Crystal; Symmetry; Functional; Remark; Result; observed
Ta6BeGe2; P-62m, hexagonal; DFT-PBEsol; -; magnetic moment 0.00 μB/atom; -
Si(111)/GaSe(0001) (P63/mmc) interface, lattice match 2; -; r2SCAN+rVV10 with HSE06 band edges; -; "valence offset (film less substrate) 0.618 eV; conduction offset (film less substrate) -0.0600 eV"; the interface of Si with GaSe: valence band offset = 0.74 eV (Si's edge is the higher, amorphous Si on cleaved GaSe, photoemission), conduction band offset = 0.2 eV (GaSe's edge is the higher, amorphous Si on cleaved GaSe, photoemission)
In(110)/ScNbO4(110) stack, lattice match 2; -; r2SCAN+rVV10; this method failed a lab check: work of separation; work of separation 0.393 J/m²; -
MoTeS/MoSeTe bilayer; -; r2SCAN+rVV10 with HSE06 band edges; unreliable, as it has next to no gap; electron barrier from the lower sheet into the upper -1.18 eV; -
KCl(100)/AgCu2PS4(010) stack; -; r2SCAN+rVV10; -; "work of separation 0.238 J/m²; shortest distance across 2.36 Å; interface dipole -0.730 eV"; -
TaN(10-10) (P-6m2)/monoclinic ZrO2(11-1) stack, lattice match 2; -; r2SCAN+rVV10; this method failed a lab check: work of separation; work of separation 1.30 J/m²; -
Cu(100)/SrPd2(100) stack; -; r2SCAN+rVV10; -; "work of separation 2.63 J/m²; shortest distance across 2.49 Å; contact potential 0.735 eV"; -
AgBr(110)/SiB3(110) stack, lattice match 2; -; r2SCAN+rVV10; -; "work of separation 1.51 J/m²; shortest distance across 2.05 Å; interface dipole 0.775 eV"; -
Au(111)/SnO2(110) stack, lattice match 4; -; r2SCAN+rVV10; -; "shortest distance across 2.16 Å; interface dipole -0.894 eV"; -
Cmcm Zr3AlN(021) on P42/mnm GeO2(110); -; r2SCAN+rVV10 with HSE06 band edges; this method failed a lab check: a barrier's change between two metals on one substrate; "electron barrier -0.0868 eV; hole barrier 3.84 eV"; -
CaCdHf2O6; R-3, rhombohedral; DFT-r2SCAN; -; "shear modulus 59 GPa; Young's modulus 156 GPa"; -
BaLaFe2O5; P4/mmm, tetragonal; DFT-r2SCAN; -; magnetic moment 0.00 μB/atom; -